Simulation summary

| formula | case | method | shortest Cu-Ir distance [Å] | Bader charge of the Cu solute [e] | expansion normal to the boundary, relative to the clean one [Å] |
|---|---|---|---|---|---|
| Cu at the Σ3 (112)[1-10] symmetric tilt grain boundary in fcc Ir | substituting for Ir, 1.38 solute atoms per nm² | r2SCAN | 2.67 | 0.39 | -0.02 |